Simulation summary

β-ZnP2 (P21/c), Al substituting for Zn (site 1 of 2), 1 in 8 | DFT-HSE06 | energy of substitution: 0.6 eV
monoclinic Ta7WC4 (No. 6), substitutional molybdenum on the tantalum site (MoTa) (site 5 of 7), 1 out of 14 | PET-OMAD-S (machine-learned potential) | energy of substitution: 0.7 eV
trigonal Zr2PtS6 (No. 164), substitutional gallium on the platinum site (GaPt), 1 out of 4 | MACE-MPA-0+D3(BJ) (machine-learned potential) | energy of substitution: -0.2 eV
delafossite AgAlO2 (No. 166), substitutional rhodium on the aluminum site (RhAl), 1 out of 13 | DFT-HSE06 (remark: doubtful: it includes the strain energy of another functional's geometry) | energy of substitution: 5.3 eV
rhombohedral AlB4P3As2 (No. 160), substitutional germanium on the phosphorus site (GeP) (site 1 of 3), 1 out of 12 | SevenNet-l3i5 (machine-learned potential) | energy of substitution: 1.0 eV
γ-Nb4N3 (No. 139), substitutional iron on the niobium site (FeNb) (5-fold site), 1 out of 20 | PET-OMat-S (machine-learned potential) | energy of substitution: 1.9 eV
2H-CuAlO2 (No. 194), substitutional phosphorus on the aluminum site (PAl), 1 out of 8 | DFT-HSE06 (remark: doubtful: it includes the strain energy of another functional's geometry) | energy of substitution: 7.2 eV
tetragonal Hf2Si (No. 140), substitutional tin on the silicon site (SnSi), 1 out of 8 | r2SCAN+SOC (remark: doubtful: it includes the strain energy of another functional's geometry) | energy of substitution: 1.6 eV
rhombohedral HfTeH2 (No. 160), substitutional arsenic on the tellurium site (AsTe), 1 out of 16 | r2SCAN+rVV10 (remark: doubtful) | energy of substitution: 0.7 eV
PtSi2 (Pnnm), Ir substituting for Pt, 1 in 8 | DFT-r2SCAN | energy of substitution: 0.0 eV
cubic VPdNi4 (No. 216), substitutional gold on the palladium site (Au_{Pd}), 1 out of 4 | DFT-r2SCAN | energy of substitution: 0.3 eV
trigonal MgCd2S2Te (No. 156), substitutional iodine on the sulfur site (IS) (next to 1 Cd and 3 Mg), 1 out of 18 | PET-OMAD-S (machine-learned potential) | energy of substitution: 0.7 eV
monoclinic Ta3ReS6Se2 (No. 8), substitutional antimony on the selenium site (SbSe), 1 out of 4 | MS0 (remark: doubtful: it includes the strain energy of another functional's geometry) | energy of substitution: 1.7 eV
orthorhombic Ga2SSe2 (No. 44), substitutional arsenic on the selenium site (AsSe), 1 out of 18 | MACE-MPA-0 (machine-learned potential) | energy of substitution: 1.4 eV
cubic Ti3Ga2N (No. 213), substitutional carbon on the nitrogen site (CN), 1 out of 4 | DFT (LDA) (remark: doubtful: it includes the strain energy of another functional's geometry) | energy of substitution: 2.9 eV
Ba3NiO5 (I4/mcm), F substituting for O (next to 6 Ba), 1 in 20 | DFT-r2SCAN | energy of substitution: -3.7 eV
cubic TiAl3, substitutional niobium on the titanium site (NbTi), 1 out of 8 | DFT-HSE06 | energy of substitution: 0.4 eV
thortveitite-type In2Si2O7, substitutional lithium on the indium site (LiIn), 1 out of 6 | vdW-DF2 (remark: doubtful: it includes the strain energy of another functional's geometry) | energy of substitution: 2.4 eV
FeB-type TiSi (No. 62), substitutional platinum on the silicon site (PtSi), 1 out of 16 | DFT-PBEsol | energy of substitution: 0.6 eV
trigonal Mg3Nb6O11 (No. 164), substitutional germanium on the magnesium site (GeMg) (6-fold site), 1 out of 6 | DFT-HSE06 | energy of substitution: 5.2 eV
hexagonal Ta2Nb3CN4 (No. 187), substitutional molybdenum on the niobium site (MoNb) (site 2 of 2), 1 out of 12 | r2SCAN+rVV10 | energy of substitution: 1.2 eV
tetragonal BeZnGe2N4 (No. 82), substitutional tin on the germanium site (SnGe) (site 2 of 2), 1 out of 10 | DFT-HSE06 (remark: doubtful: it includes the strain energy of another functional's geometry) | energy of substitution: 1.3 eV
hexagonal BaSr2Ga2Al3 (No. 194), substitutional mercury on the gallium site (HgGa), 1 out of 8 | BEEF-vdW (remark: doubtful: it includes the strain energy of another functional's geometry) | energy of substitution: 0.4 eV
Ti3AlN2 (P63/mmc), Bi substituting for Ti (6-fold site), 1 in 24 | AM05 (remark: doubtful: it includes the strain energy of another functional's geometry) | energy of substitution: 9.9 eV